Simulation summary

## Bi3PtBa (Pmn21, orthorhombic)
r2SCAN+rVV10 results
average interband contribution to Im(ε) in the 800–2500 nm range: 33